Simulation summary

Q: What does AM05+SOC give for antiperovskite AlSc₃C (remark: doubtful: it includes the strain energy of another functional's geometry)?
A: The formation energy is -0.59 eV per atom.